{"formula": "amorphous HfO2 surface with F at an areal density of 6.7 atoms/nm²", "case": "surface Hf atom (bonded to 5 O and F, and to O of the adsorbate; 3.3 Å below the adsorbate-free surface's top heavy atom) beside reacted HCOOH (split into CHO2 (on Hf) and H (on O)), coverage 0.84 per nm²", "xc": "PBEsol ΔSCF on r²SCAN+rVV10 geometries", "remark": "its lab check passed, but had no case like this; one small patch, and a learned potential made the glass; the surface is metastable, as it has a lower form; its calibration, in a metal, may not carry over; other products may be lower; less sure for a transition metal in a compound", "binding energy Eb of the hafnium 4f7/2 level with respect to the vacuum level of the surface without adsorbates (calibrated to one measured line) [eV]": 22.15}